Calculated properties

amorphous InGaZnO4 of low density (5.24 g/cm³), Ga atom (bonded to 4 O; 3.03 Å from the defect) at an O vacancy (charge 0; the missing O was bonded to 1 Ga and 2 Zn; nearest metals Ga at 1.6 Å, Zn at 1.7 Å, Zn at 2.1 Å, Zn at 2.9 Å and Ga at 3.0 Å) by r²SCAN (remark: such values missed their lab check; a learned potential made the glass; includes a lasting rearrangement of the glass; the sign means little, as η is near 1) → quadrupole coupling C_Q of ⁷¹Ga 14.7 MHz, field-gradient asymmetry η 0.90